Relaxed structures from a DFT study of Sc on Ga's site at the perfect basal screw dislocation in GaN (P63mc)

They can include metastable forms and reference structures, such as a clean host or a free molecule. Learned potentials proposed many of the starting structures, and made any amorphous part.

The defect in the perfect supercell (Ga287N288Sc), relaxed in r2SCAN:
576
Lattice="16.5425 -15.5511 0 16.5425 15.5511 0 0 0 12.7345" pbc="T T T"
N 18.382 -13.527 0.001
Ga 14.703 -12.964 0
N 14.704 -11.01 0
N 20.227 -10.996 0
Ga 12.866 -10.372 0
Ga 18.381 -10.376 0
N 12.866 -8.418 0
N 18.381 -8.418 0
N 23.895 -8.418 0
Ga 9.191 -7.78 0
Ga 14.703 -7.777 0
Ga 20.218 -7.78 0
N 9.192 -5.827 0
N 14.704 -5.824 0
N 20.219 -5.826 0
N 25.732 -5.827 0
Ga 7.354 -5.19 0
Ga 12.867 -5.188 0
Ga 18.381 -5.188 0
Ga 23.895 -5.188 0
N 7.355 -3.236 0
N 12.868 -3.235 0
N 18.381 -3.235 0
N 23.893 -3.235 0
N 29.405 -3.236 0
Ga 3.711 -2.615 0
Ga 9.194 -2.597 0
Ga 14.706 -2.596 0
Ga 20.218 -2.596 0
Ga 25.731 -2.597 0
N 3.798 -0.679 0
N 9.2 -0.644 0
N 14.707 -0.643 0
N 20.218 -0.643 0
N 25.729 -0.644 0
N 31.244 -0.644 0
Sc 1.84 -0.048 0
Ga 7.362 -0.007 0
Ga 12.869 -0.005 0
Ga 18.381 -0.005 0
Ga 23.892 -0.005 0
Ga 29.404 -0.005 0
N 7.355 1.948 0
N 12.868 1.948 0
N 18.381 1.948 0
N 23.893 1.948 0
N 29.407 1.948 0
Ga 3.687 2.606 0
Ga 9.193 2.587 0
Ga 14.706 2.587 0
Ga 20.218 2.587 0
Ga 25.731 2.587 0
N 9.191 4.54 0
N 14.705 4.541 0
N 20.218 4.54 0
N 25.732 4.54 0
Ga 7.354 5.18 0
Ga 12.867 5.178 0
Ga 18.381 5.179 0
Ga 23.895 5.178 0
N 12.866 7.131 0
N 18.381 7.133 0
N 23.896 7.131 0
Ga 9.19 7.771 0
Ga 14.703 7.767 0
Ga 20.217 7.773 0
N 14.701 9.718 0
N 20.217 9.729 0
Ga 12.864 10.362 0
Ga 18.381 10.377 0
N 18.381 12.35 0
Ga 14.701 12.952 0
N 15.62 -13.602 1.595
Ga 17.456 -12.945 1.6
N 11.947 -11.01 1.592
N 17.458 -10.996 1.599
Ga 15.62 -10.366 1.593
Ga 21.141 -10.366 1.594
N 10.109 -8.419 1.592
N 15.622 -8.414 1.592
N 21.139 -8.414 1.593
Ga 11.947 -7.78 1.592
Ga 17.462 -7.78 1.591
Ga 22.977 -7.778 1.592
N 6.437 -5.831 1.592
N 11.948 -5.827 1.592
N 17.462 -5.826 1.592
N 22.976 -5.825 1.592
Ga 10.11 -5.189 1.592
Ga 15.624 -5.188 1.592
Ga 21.138 -5.188 1.592
Ga 26.651 -5.189 1.592
N 4.605 -3.247 1.602
N 10.112 -3.236 1.592
N 15.624 -3.234 1.592
N 21.137 -3.234 1.592
N 26.649 -3.236 1.592
Ga 6.442 -2.598 1.595
Ga 11.949 -2.596 1.592
Ga 17.462 -2.596 1.592
Ga 22.975 -2.596 1.592
Ga 28.487 -2.597 1.592
N 6.464 -0.646 1.604
N 11.952 -0.643 1.592
N 17.462 -0.643 1.592
N 22.974 -0.643 1.592
N 28.484 -0.644 1.592
Ga 4.633 -0.007 1.603
Ga 10.114 -0.005 1.593
Ga 15.625 -0.005 1.592
Ga 21.137 -0.005 1.592
Ga 26.648 -0.005 1.592
Ga 32.137 -0.008 1.615
N 4.6 1.949 1.593
N 10.111 1.948 1.592
N 15.624 1.948 1.592
N 21.137 1.948 1.592
N 26.65 1.948 1.592
Ga 6.438 2.589 1.593
Ga 11.949 2.587 1.592
Ga 17.462 2.587 1.592
Ga 22.975 2.587 1.592
Ga 28.488 2.588 1.592
N 6.436 4.542 1.593
N 11.948 4.54 1.592
N 17.462 4.54 1.591
N 22.975 4.54 1.592
Ga 10.11 5.179 1.592
Ga 15.624 5.179 1.592
Ga 21.137 5.179 1.591
Ga 26.651 5.179 1.592
N 10.109 7.132 1.592
N 15.625 7.133 1.592
N 21.138 7.133 1.591
Ga 11.947 7.77 1.592
Ga 17.462 7.774 1.591
Ga 22.977 7.768 1.592
N 11.946 9.723 1.592
N 17.462 9.73 1.59
Ga 15.618 10.355 1.592
Ga 21.142 10.355 1.596
N 15.61 12.305 1.594
Ga 17.445 12.935 1.62
N 0.858 -0.68 1.691
N 18.381 -13.602 3.186
Ga 14.7 -12.962 3.186
N 14.702 -11.009 3.185
N 20.219 -11.01 3.183
Ga 12.865 -10.371 3.184
Ga 18.382 -10.366 3.187
N 12.866 -8.418 3.184
N 18.382 -8.414 3.185
N 23.895 -8.418 3.184
Ga 9.191 -7.781 3.184
Ga 14.704 -7.778 3.184
Ga 20.22 -7.777 3.185
N 9.192 -5.828 3.184
N 14.705 -5.825 3.184
N 20.219 -5.824 3.184
N 25.732 -5.827 3.184
Ga 7.354 -5.19 3.185
Ga 12.867 -5.188 3.184
Ga 18.381 -5.188 3.184
Ga 23.894 -5.188 3.184
N 7.358 -3.238 3.187
N 12.868 -3.235 3.184
N 18.381 -3.234 3.184
N 23.893 -3.235 3.184
N 29.403 -3.238 3.185
Ga 3.678 -2.599 3.185
Ga 9.195 -2.597 3.185
Ga 14.706 -2.596 3.184
Ga 20.218 -2.596 3.184
Ga 25.731 -2.597 3.184
N 3.677 -0.643 3.183
N 9.203 -0.644 3.188
N 14.707 -0.643 3.184
N 20.218 -0.643 3.183
N 25.729 -0.644 3.184
N 31.22 -0.646 3.2
Ga 1.831 -0.007 3.215
Ga 7.368 -0.003 3.192
Ga 12.869 -0.005 3.184
Ga 18.381 -0.005 3.183
Ga 23.892 -0.005 3.184
Ga 29.392 -0.004 3.19
N 7.357 1.95 3.186
N 12.868 1.948 3.184
N 18.381 1.948 3.183
N 23.893 1.948 3.184
N 29.404 1.95 3.185
Ga 3.677 2.587 3.184
Ga 9.194 2.588 3.185
Ga 14.706 2.587 3.184
Ga 20.218 2.587 3.183
Ga 25.731 2.587 3.184
N 9.192 4.541 3.184
N 14.705 4.54 3.183
N 20.218 4.541 3.183
N 25.732 4.54 3.184
Ga 7.354 5.18 3.184
Ga 12.867 5.178 3.184
Ga 18.38 5.179 3.183
Ga 23.895 5.178 3.184
N 12.866 7.131 3.184
N 18.38 7.133 3.183
N 23.895 7.131 3.184
Ga 9.191 7.771 3.184
Ga 14.704 7.769 3.185
Ga 20.219 7.767 3.185
N 14.702 9.721 3.186
N 20.22 9.718 3.186
Ga 12.864 10.361 3.184
Ga 18.383 10.355 3.188
N 18.386 12.305 3.194
Ga 14.697 12.953 3.187
N 15.623 -13.603 4.776
Ga 17.46 -12.961 4.777
N 11.946 -11.01 4.776
N 17.461 -11.008 4.776
Ga 15.623 -10.37 4.776
Ga 21.138 -10.371 4.775
N 10.109 -8.419 4.776
N 15.624 -8.417 4.776
N 21.138 -8.418 4.776
Ga 11.947 -7.78 4.776
Ga 17.462 -7.778 4.776
Ga 22.976 -7.78 4.776
N 6.434 -5.828 4.776
N 11.948 -5.827 4.776
N 17.462 -5.825 4.776
N 22.975 -5.826 4.775
Ga 10.111 -5.189 4.776
Ga 15.624 -5.187 4.776
Ga 21.138 -5.187 4.776
Ga 26.651 -5.189 4.776
N 4.598 -3.236 4.777
N 10.113 -3.236 4.777
N 15.624 -3.234 4.775
N 21.137 -3.234 4.776
N 26.648 -3.236 4.776
Ga 6.436 -2.598 4.776
Ga 11.95 -2.597 4.776
Ga 17.462 -2.596 4.775
Ga 22.974 -2.596 4.775
Ga 28.485 -2.597 4.777
N 0.914 -0.647 4.795
N 6.437 -0.644 4.777
N 11.953 -0.644 4.777
N 17.463 -0.643 4.775
N 22.973 -0.643 4.775
N 28.478 -0.645 4.78
Ga 4.599 -0.005 4.777
Ga 10.116 -0.004 4.778
Ga 15.625 -0.005 4.775
Ga 21.136 -0.005 4.775
Ga 26.644 -0.005 4.777
Ga 32.161 -0.007 4.779
N 4.597 1.948 4.776
N 10.112 1.949 4.776
N 15.624 1.948 4.775
N 21.137 1.948 4.775
N 26.649 1.949 4.776
Ga 6.435 2.588 4.776
Ga 11.95 2.587 4.776
Ga 17.462 2.587 4.775
Ga 22.974 2.587 4.775
Ga 28.487 2.588 4.777
N 6.434 4.541 4.775
N 11.948 4.54 4.776
N 17.462 4.54 4.775
N 22.975 4.54 4.776
Ga 10.11 5.179 4.776
Ga 15.624 5.178 4.776
Ga 21.138 5.178 4.776
Ga 26.651 5.179 4.776
N 10.109 7.132 4.776
N 15.623 7.13 4.776
N 21.138 7.13 4.776
Ga 11.947 7.77 4.776
Ga 17.461 7.768 4.776
Ga 22.976 7.77 4.776
N 11.946 9.723 4.776
N 17.46 9.72 4.777
Ga 15.623 10.361 4.776
Ga 21.139 10.361 4.776
N 15.622 12.314 4.776
Ga 17.461 12.952 4.78
N 18.382 -13.6 6.367
Ga 14.703 -12.964 6.367
N 14.704 -11.01 6.367
N 20.219 -11.009 6.367
Ga 12.866 -10.371 6.367
Ga 18.381 -10.37 6.367
N 12.867 -8.418 6.367
N 18.381 -8.417 6.367
N 23.895 -8.418 6.367
Ga 9.19 -7.78 6.367
Ga 14.704 -7.779 6.367
Ga 20.219 -7.779 6.367
N 9.191 -5.827 6.367
N 14.705 -5.826 6.367
N 20.219 -5.826 6.367
N 25.732 -5.827 6.367
Ga 7.354 -5.189 6.367
Ga 12.867 -5.188 6.367
Ga 18.381 -5.187 6.367
Ga 23.894 -5.188 6.367
N 7.355 -3.236 6.367
N 12.869 -3.235 6.367
N 18.381 -3.234 6.367
N 23.892 -3.235 6.367
N 29.406 -3.236 6.367
Ga 3.677 -2.598 6.367
Ga 9.193 -2.597 6.367
Ga 14.706 -2.596 6.367
Ga 20.218 -2.596 6.367
Ga 25.729 -2.597 6.367
N 3.679 -0.644 6.367
N 9.194 -0.643 6.367
N 14.708 -0.643 6.367
N 20.218 -0.643 6.367
N 25.726 -0.644 6.367
N 31.239 -0.645 6.367
Ga 1.84 -0.002 6.367
Ga 7.356 -0.005 6.367
Ga 12.871 -0.005 6.367
Ga 18.381 -0.005 6.367
Ga 23.89 -0.005 6.367
Ga 29.403 -0.005 6.367
N 7.354 1.949 6.367
N 12.869 1.948 6.367
N 18.381 1.948 6.367
N 23.892 1.948 6.367
N 29.407 1.948 6.367
Ga 3.678 2.588 6.367
Ga 9.192 2.588 6.367
Ga 14.706 2.587 6.367
Ga 20.218 2.586 6.367
Ga 25.73 2.588 6.367
N 9.191 4.541 6.367
N 14.705 4.54 6.367
N 20.219 4.539 6.367
N 25.732 4.541 6.367
Ga 7.353 5.179 6.367
Ga 12.867 5.179 6.367
Ga 18.381 5.177 6.367
Ga 23.894 5.179 6.367
N 12.866 7.132 6.367
N 18.381 7.13 6.367
N 23.895 7.132 6.367
Ga 9.19 7.771 6.367
Ga 14.704 7.77 6.367
Ga 20.219 7.769 6.367
N 14.703 9.723 6.367
N 20.219 9.722 6.367
Ga 12.865 10.362 6.367
Ga 18.381 10.36 6.367
N 18.383 12.311 6.367
Ga 14.702 12.954 6.367
N 0.914 -0.646 7.939
N 15.623 -13.603 7.959
Ga 17.46 -12.961 7.957
N 11.946 -11.01 7.959
N 17.461 -11.008 7.958
Ga 15.623 -10.371 7.959
Ga 21.138 -10.371 7.959
N 10.109 -8.419 7.959
N 15.624 -8.417 7.959
N 21.138 -8.418 7.959
Ga 11.947 -7.78 7.959
Ga 17.462 -7.778 7.958
Ga 22.976 -7.78 7.959
N 6.434 -5.828 7.959
N 11.948 -5.827 7.959
N 17.462 -5.825 7.959
N 22.975 -5.826 7.959
Ga 10.111 -5.189 7.959
Ga 15.624 -5.187 7.959
Ga 21.138 -5.187 7.959
Ga 26.651 -5.189 7.959
N 4.598 -3.236 7.958
N 10.113 -3.236 7.958
N 15.624 -3.234 7.959
N 21.137 -3.234 7.959
N 26.648 -3.236 7.959
Ga 6.436 -2.597 7.958
Ga 11.95 -2.597 7.958
Ga 17.462 -2.596 7.959
Ga 22.974 -2.596 7.959
Ga 28.485 -2.597 7.958
N 6.437 -0.644 7.958
N 11.953 -0.644 7.958
N 17.463 -0.643 7.959
N 22.973 -0.644 7.96
N 28.478 -0.645 7.955
Ga 4.599 -0.005 7.958
Ga 10.116 -0.004 7.957
Ga 15.625 -0.005 7.959
Ga 21.136 -0.005 7.96
Ga 26.644 -0.005 7.957
Ga 32.161 -0.007 7.956
N 4.597 1.948 7.959
N 10.112 1.949 7.958
N 15.624 1.948 7.959
N 21.137 1.948 7.959
N 26.648 1.949 7.959
Ga 6.435 2.588 7.959
Ga 11.95 2.587 7.959
Ga 17.462 2.587 7.959
Ga 22.974 2.587 7.959
Ga 28.486 2.588 7.958
N 6.434 4.541 7.959
N 11.948 4.54 7.959
N 17.462 4.54 7.959
N 22.975 4.54 7.959
Ga 10.11 5.179 7.959
Ga 15.624 5.178 7.959
Ga 21.138 5.178 7.959
Ga 26.651 5.179 7.959
N 10.109 7.132 7.959
N 15.623 7.13 7.959
N 21.138 7.13 7.958
Ga 11.947 7.77 7.959
Ga 17.461 7.768 7.958
Ga 22.976 7.77 7.959
N 11.946 9.723 7.959
N 17.46 9.72 7.957
Ga 15.623 10.361 7.959
Ga 21.139 10.362 7.958
N 15.622 12.314 7.959
Ga 17.461 12.952 7.955
N 18.38 -13.602 9.548
Ga 14.7 -12.962 9.549
N 14.702 -11.009 9.55
Ga 18.381 -10.366 9.548
N 18.382 -8.414 9.549
Ga 7.354 -5.19 9.55
N 7.358 -3.238 9.548
N 29.402 -3.238 9.549
Ga 3.678 -2.599 9.55
Ga 9.195 -2.597 9.549
N 9.202 -0.644 9.547
N 31.22 -0.646 9.535
Ga 1.831 -0.007 9.519
Ga 7.368 -0.003 9.542
Ga 29.392 -0.004 9.545
N 7.357 1.95 9.549
N 29.404 1.95 9.55
Ga 14.704 7.768 9.55
Ga 20.22 7.767 9.55
N 14.702 9.72 9.549
N 20.221 9.718 9.549
Ga 18.383 10.355 9.546
N 18.386 12.304 9.54
Ga 14.697 12.953 9.547
N 20.219 -11.01 9.552
Ga 12.865 -10.371 9.55
N 12.866 -8.418 9.551
N 23.895 -8.418 9.551
Ga 9.191 -7.781 9.551
Ga 14.704 -7.778 9.55
Ga 20.22 -7.777 9.55
N 9.192 -5.828 9.55
N 14.705 -5.825 9.55
N 20.219 -5.824 9.551
N 25.732 -5.827 9.551
Ga 12.867 -5.188 9.551
Ga 18.381 -5.188 9.551
Ga 23.894 -5.188 9.551
N 12.868 -3.235 9.551
N 18.381 -3.234 9.551
N 23.893 -3.235 9.551
Ga 14.706 -2.596 9.551
Ga 20.218 -2.596 9.551
Ga 25.731 -2.597 9.551
N 3.678 -0.643 9.552
N 14.707 -0.643 9.551
N 20.218 -0.643 9.551
N 25.729 -0.644 9.551
Ga 12.869 -0.005 9.55
Ga 18.381 -0.005 9.551
Ga 23.892 -0.005 9.551
N 12.868 1.948 9.551
N 18.381 1.948 9.551
N 23.893 1.948 9.551
Ga 3.677 2.587 9.551
Ga 9.194 2.588 9.55
Ga 14.706 2.587 9.551
Ga 20.218 2.587 9.551
Ga 25.731 2.587 9.551
N 9.192 4.541 9.551
N 14.705 4.54 9.551
N 20.218 4.541 9.551
N 25.732 4.54 9.551
Ga 7.354 5.18 9.55
Ga 12.867 5.178 9.551
Ga 18.38 5.179 9.551
Ga 23.894 5.178 9.551
N 12.866 7.131 9.551
N 18.38 7.132 9.552
N 23.895 7.131 9.55
Ga 9.191 7.771 9.551
Ga 12.864 10.361 9.55
N 0.858 -0.679 11.043
N 15.62 -13.602 11.14
Ga 17.456 -12.945 11.135
N 11.947 -11.01 11.143
N 17.457 -10.995 11.136
Ga 15.62 -10.366 11.142
Ga 21.141 -10.366 11.14
N 10.109 -8.419 11.143
N 15.622 -8.414 11.143
N 21.139 -8.414 11.141
Ga 11.947 -7.78 11.143
Ga 17.462 -7.78 11.143
Ga 22.977 -7.778 11.143
N 6.437 -5.831 11.142
N 11.948 -5.827 11.143
N 17.462 -5.826 11.143
N 22.976 -5.825 11.143
Ga 10.11 -5.189 11.143
Ga 15.624 -5.188 11.143
Ga 21.138 -5.188 11.143
Ga 26.651 -5.189 11.143
N 4.605 -3.247 11.133
N 10.112 -3.236 11.142
N 15.624 -3.234 11.143
N 21.137 -3.234 11.143
N 26.649 -3.236 11.143
Ga 6.442 -2.598 11.139
Ga 11.95 -2.597 11.143
Ga 17.462 -2.596 11.143
Ga 22.975 -2.597 11.143
Ga 28.487 -2.597 11.142
N 6.464 -0.646 11.13
N 11.952 -0.643 11.142
N 17.462 -0.643 11.143
N 22.974 -0.643 11.143
N 28.484 -0.644 11.143
Ga 4.633 -0.007 11.131
Ga 10.114 -0.005 11.142
Ga 15.625 -0.005 11.143
Ga 21.137 -0.005 11.143
Ga 26.648 -0.005 11.143
Ga 32.136 -0.007 11.119
N 4.6 1.949 11.142
N 10.111 1.948 11.142
N 15.624 1.948 11.143
N 21.137 1.948 11.143
N 26.65 1.948 11.143
Ga 6.438 2.589 11.141
Ga 11.949 2.587 11.143
Ga 17.462 2.587 11.143
Ga 22.975 2.587 11.143
Ga 28.488 2.588 11.143
N 6.436 4.542 11.142
N 11.948 4.54 11.143
N 17.462 4.54 11.143
N 22.975 4.54 11.143
Ga 10.11 5.179 11.143
Ga 15.624 5.179 11.143
Ga 21.137 5.179 11.143
Ga 26.651 5.179 11.143
N 10.109 7.132 11.143
N 15.625 7.133 11.143
N 21.138 7.133 11.144
Ga 11.947 7.77 11.143
Ga 17.462 7.773 11.144
Ga 22.977 7.768 11.143
N 11.946 9.723 11.143
N 17.462 9.729 11.145
Ga 15.618 10.355 11.142
Ga 21.142 10.355 11.138
N 15.61 12.304 11.141
Ga 17.444 12.936 11.114
